Calculated properties

When the gas-phase dissociative electron attachment e⁻ + Mn(allyl)2 → Mn(allyl)⁻ + allyl is calculated with r2SCAN-D4//ωB97X-D3(BJ) (remark: not checked against measurements; a ground state's spin is unsure), the 0 K thermochemical limit for the reaction is 1.85 eV.
When the electron-impact fragmentation of NiOBr gas into the cation NiO⁺ and the atomic anion Br⁻ is calculated with PBE0-D3(BJ)//ωB97X-D3(BJ) (remark: not checked against measurements), the 0 K thermochemical limit for the reaction is 8.94 eV.
We ran CCSD(T)//ωB97X-D3(BJ) on the reaction MoO2Cl(NH2)(g) + e⁻ → MoO2Cl⁺(g) + NH2(g) + 2e⁻ (remark: not checked against measurements; some of this molecule's thresholds have a large triples correction) and found that its 0 K thermochemical limit for the reaction is 13.21 eV.
We ran B2GP-PLYP-D3(BJ)//ωB97X-D3(BJ) on the gas-phase dissociative ionization e⁻ + OMCTS → C8H23O4Si4⁺ (SMILES [CH2][Si]1(C)O[Si](C)(C)O[Si](C)(C)O[Si](C)(C)O1) (rearranged) + H + 2 e⁻ (parent molecule: octamethylcyclotetrasiloxane) (remark: not checked against measurements) and found that its 0 K thermochemical limit for the reaction is 9.54 eV.
We ran CCSD(T)//ωB97X-D3(BJ) on dissociative electron capture by gaseous SiF3Br to give SiF3⁻ and atomic bromine (remark: not checked against measurements) and found that its 0 K thermochemical limit for the reaction is 1.86 eV.
We ran CCSD(T)//ωB97X-D3(BJ) on I-atom loss on electron ionization of gaseous NI2 (products: NI⁺ + I + 2 e⁻) (remark: not checked against measurements) and found that its 0 K thermochemical limit for the reaction is 10.87 eV.
We ran ωB97M-V//ωB97X-D3(BJ) on the electron-impact fragmentation of RhOF2 gas into the cation RhF2⁺ and the atomic anion O⁻ (remark: not checked against measurements; unsure, as CCSD(T) disagrees) and found that its 0 K thermochemical limit for the reaction is 12.10 eV.
When the gas-phase dissociative ionization e⁻ + BMe2(OEt) → BMe2 + OEt⁺ (rearranged) + 2 e⁻ is calculated with B2GP-PLYP-D3(BJ)//ωB97X-D3(BJ) (remark: not checked against measurements), the 0 K thermochemical limit for the reaction is 12.08 eV.
When TeCl⁻ formation through loss of neutral NH2 in DEA to gaseous TeCl(NH2) is calculated with CCSD(T)//ωB97X-D3(BJ) (remark: not checked against measurements), the 0 K thermochemical limit for the reaction is 0.03 eV.
We ran r2SCAN-D4//ωB97X-D3(BJ) on the gas-phase dissociative electron attachment e⁻ + BH2(OEt) → BH(OEt) + H⁻ (remark: not checked against measurements) and found that its 0 K thermochemical limit for the reaction is 3.53 eV.
We ran r2SCAN-D4//ωB97X-D3(BJ) on the gas-phase dissociative electron attachment e⁻ + Ru(EtCp)Me(CO) → Ru(EtCp)(CO) + CH3⁻ (remark: not checked against measurements) and found that its 0 K thermochemical limit for the reaction is 2.52 eV.
We ran r2SCAN-D4//ωB97X-D3(BJ) on the gas-phase dissociative electron attachment e⁻ + Si(OH)(OEt) → Si(OEt) + OH⁻ (remark: not checked against measurements) and found that its 0 K thermochemical limit for the reaction is 3.55 eV.
We ran r2SCAN-D4//ωB97X-D3(BJ) on the electron-impact fragmentation of TaF2Cl2 gas into the cation TaFCl2⁺ and the atomic anion F⁻ (remark: not checked against measurements) and found that its 0 K thermochemical limit for the reaction is 10.34 eV.
We ran r2SCAN-D4//ωB97X-D3(BJ) on the reaction TiH3(SH)(g) + e⁻ → TiH3⁺(g, rearranged) + SH(g) + 2e⁻ (remark: not checked against measurements) and found that its 0 K thermochemical limit for the reaction is 10.65 eV.
When the gas-phase dissociative ionization e⁻ + SiH3(NEtMe) → SiH3 + NEtMe⁺ (rearranged) + 2 e⁻ is calculated with ωB97M-V//ωB97X-D3(BJ) (remark: not checked against measurements), the 0 K thermochemical limit for the reaction is 8.99 eV.
We ran ωB97M-V//ωB97X-D3(BJ) on the electron-impact fragmentation of MoF5(NCO) gas into the cation MoF4(NCO)⁺ and the atomic anion F⁻ (remark: not checked against measurements) and found that its 0 K thermochemical limit for the reaction is 9.54 eV.
We ran r2SCAN-D4//ωB97X-D3(BJ) on F-atom loss on electron ionization of gaseous WF5(NH2) (products: WF4(NH2)⁺ + F + 2 e⁻) (remark: not checked against measurements) and found that its 0 K thermochemical limit for the reaction is 12.93 eV.
When Cl⁻ production by DEA to gas-phase PO2Cl with PO2 as the neutral fragment is calculated with PBE0-D3(BJ)//ωB97X-D3(BJ) (remark: not checked against measurements), the 0 K thermochemical limit for the reaction is -0.04 eV.
When the gas-phase dissociative electron attachment e⁻ + B(SH)3 → B(SH)2⁻ + SH is calculated with B2GP-PLYP-D3(BJ)//ωB97X-D3(BJ) (remark: not checked against measurements), the 0 K thermochemical limit for the reaction is 3.20 eV.
When the gas-phase dissociative electron attachment e⁻ + SiCl3(OMe) → SiCl2(OMe) + Cl⁻ is calculated with PBE0-D3(BJ)//ωB97X-D3(BJ) (remark: not checked against measurements), the 0 K thermochemical limit for the reaction is 1.18 eV.
We ran PBE0-D3(BJ)//ωB97X-D3(BJ) on the gas-phase dissociative ionization e⁻ + Hf(OMe)3(SMe) → Hf(OMe)3 + SMe⁺ + 2 e⁻ (remark: not checked against measurements) and found that its 0 K thermochemical limit for the reaction is 12.90 eV.
When the gas-phase EI fragmentation of GeH2(OH) giving [GeH2]⁺ (a loose complex of fragments) + OH + 2e⁻ is calculated with CCSD(T)//ωB97X-D3(BJ) (remark: not checked against measurements), the 0 K thermochemical limit for the reaction is 12.04 eV.
When the dissociative (e,2e) reaction of gas-phase AsCl2Br leading to neutral AsCl2 and the Br⁺ ion is calculated with r2SCAN-D4//ωB97X-D3(BJ) (remark: not checked against measurements), the 0 K thermochemical limit for the reaction is 14.45 eV.
We ran r2SCAN-D4//ωB97X-D3(BJ) on the gas-phase dissociative electron attachment e⁻ + BiBr3 → BiBr2 + Br⁻ (remark: not checked against measurements) and found that its 0 K thermochemical limit for the reaction is -0.70 eV.
When the gas-phase dissociative ionization e⁻ + BMe(NMe3) → BMe + NMe3⁺ + 2 e⁻ is calculated with ωB97M-V//ωB97X-D3(BJ) (remark: not checked against measurements), the 0 K thermochemical limit for the reaction is 8.22 eV.
When the gas-phase ion-pair formation e⁻ + CH2=C=CH2 → CH2C≡CH⁺ + H⁻ + e⁻ (parent molecule: allene) is calculated with CCSD(T)//ωB97X-D3(BJ) (remark: not checked against measurements), the 0 K thermochemical limit for the reaction is 11.79 eV.
When the La⁺ + F⁻ ion-pair channel in gas-phase electron–LaF collisions is calculated with r2SCAN-D4//ωB97X-D3(BJ) (remark: not checked against measurements; an atom's spin-orbit lowering may be too small), the 0 K thermochemical limit for the reaction is 8.86 eV.
When the gas-phase dissociative ionization e⁻ + GaMe2(tBu) → GaMe2 + tBu⁺ + 2 e⁻ is calculated with B2GP-PLYP-D3(BJ)//ωB97X-D3(BJ) (remark: not checked against measurements), the 0 K thermochemical limit for the reaction is 9.45 eV.
When the gas-phase ion-pair formation e⁻ + SiF(NH2)3 → Si(NH2)3⁺ + F⁻ + e⁻ is calculated with r2SCAN-D4//ωB97X-D3(BJ) (remark: not checked against measurements), the 0 K thermochemical limit for the reaction is 9.04 eV.
When the gas-phase dissociative electron attachment e⁻ + WBr5 → WBr4⁻ + Br is calculated with r2SCAN-D4//ωB97X-D3(BJ) (remark: not checked against measurements), the 0 K thermochemical limit for the reaction is 0.10 eV.
When the gas-phase dissociative ionization e⁻ + MoHF4 → MoF4⁺ + H + 2 e⁻ is calculated with CCSD(T)//ωB97X-D3(BJ) (remark: not checked against measurements), the 0 K thermochemical limit for the reaction is 11.34 eV.
When the dissociative (e,2e) reaction of gas-phase In(O)H leading to neutral InO and the H⁺ ion is calculated with PBE0-D3(BJ)//ωB97X-D3(BJ) (remark: not checked against measurements), the 0 K thermochemical limit for the reaction is 15.95 eV.